DFT results

Crystal; Symmetry; System; Method; Remark; Result
CoKCs2F6; Fm-3m; -; SCAN; -; "density of states within about 0.2 eV of the Fermi level 0.832 states/eV per atom; spin polarisation near the Fermi level -100 %; largest spin moment on one atom 3.221 μB"
copper aluminium disulphide; P6_3/mmc; -; DFT (PBEsol); -; median energy of the optical transitions 5.612 eV
arsenic dioxide; Im-3m; -; r2SCAN+D4; -; density of states within about 0.4 eV of the Fermi level 0.434 states/eV per atom
Sn7SSe4Te2; R-3m; lattice parameters set to Pb7SSe4Te2 values; hybrid DFT (HSE06); -; calculated band gap 0.16 eV
Mg6MnO8; Fm-3m; -; vdW-DF2; -; net moment 0.20 μB/atom
MnFeCo3Ni3; P4mm; -; DFT-LDA; -; net moment 1.17 μB/atom
Al4NPAs2; P-4m2; -; MACE-MPA-0 (machine-learned potential); doubtful: it relaxed to a cell whose proportions differ from the given one's by over 8%; "shear modulus (Hill average) 32.47 GPa; Young's modulus (Hill average) 87.43 GPa; elastic constant C11 131.2 GPa; elastic constant C12 64.22 GPa; elastic constant C13 84.50 GPa; elastic constant C33 128.3 GPa"
Cu4Ag3; I4/mmm; (001) biaxial strain, ε = -2%; DFT (PBEsol); -; volume 13.6 Å³/atom
La2Ir5PtCd; Cm; at 20 GPa; PET-OMAD-S (machine-learned potential); -; volume 17.2 Å³/atom
CoPdB2; P21/c; +1% uniaxial strain along [010]; DFT (PBEsol); -; "longest distance from B to its first shell of neighbours 1.825 Å; mean transverse strain -0.393 %"
CaPdAgSi2; I-4m2; -; DFT (r2SCAN); -; density of states within about 0.2 eV of the Fermi level 0.406 states/eV per atom
Al2Ca2Te5; P-3m1; (0001) in-plane biaxial strain of +1.6%, no out-of-plane cell relaxation; HSE06+D3; -; calculated band gap 0.95 eV
AuIn2; Pnma; -1% biaxial strain in the (001) plane; DFT (PBEsol); -; "density of states within about 0.4 eV of the Fermi level 0.381 states/eV per atom; energy relative to the unstrained cell 1.896 meV/atom; mean in-plane stress, positive in tension -1.168 GPa"
Al3Rh2Fe; P4/mmm; -; DFT (PBEsol); -; energy of formation -0.87 eV/atom
Ag4Cu4Ir; I4/mmm; -; DFT (r2SCAN); -; density of states within about 0.2 eV of the Fermi level 0.369 states/eV per atom
AuNaCaGeS4; C2; (010) biaxial strain, ε = -1.5%; DFT (PBEsol); -; "hole mass (harmonic mean over directions) 0.841 m_e; energy relative to the unstrained cell 2.898 meV/atom; mean in-plane stress, positive in tension -1.272 GPa"